First-principles data

| formula | symmetry | system | functional | largest principal self-force constant with all other atoms frozen [eV/Å²] | on-site force constant along the intermediate principal axis (all other atoms fixed) [eV/Å²] | on-site IFC (softest axis, other atoms fixed) [eV/Å²] | ΔZPE (H − D, harmonic approximation) [meV] |
|---|---|---|---|---|---|---|---|
| wurtzite AlN | P6$_{3}$mc | pair made of zirconium replacing aluminum and the hydrogen interstitial, charge -1, Cs symmetry, atom: the defect's H, with 2 Al and 1 Zr as neighbours | r2SCAN | 12.9 | 8.47 | 5.43 | 83 |